crystal & system & method & remark & A$_{iso}$(⁵⁵Mn) [MHz] & dipolar part T of the ⁵⁵Mn hyperfine interaction (A∥ = a$_{iso}$ + 2T) [MHz] \\
\hline
gallium mononitride & Mn substituting for Ga complexed with a vacancy on the Ga sublattice (MnGa–VGa), charge 0, spin 5/2, about Cs symmetry, nucleus: Mn with 4 N at 1.72 to 1.98 Å, part of the defect and with the most spin & r2SCAN on HSE06 geometries & transition-metal guests' couplings missed their lab check; may be spin-contaminated; the orbital term is left out, and may be large & -43.4 & -30.2 \\